Calculations on tremolite (Ca2H2Mg5O24Si8) with DFT-r2SCAN (remark: without LO-TO splitting) yield an ω_max(Γ) of 3839 cm⁻¹. With DFT-r2SCAN, we obtain for GaO12P2STa [Cc, no. 9] (remark: has imaginary modes; without LO-TO splitting) an ω_max(Γ) of 1350 cm⁻¹. Calculations on NaSCN [Pnma] with DFT-r2SCAN (remark: without LO-TO splitting) yield an ω_max(Γ) of 2112 cm⁻¹. Calculations on MnO4Pd [C2/m, no. 12] with r2SCAN+U+rVV10 (remark: without LO-TO splitting) yield an ω_max(Γ) of 604 cm⁻¹.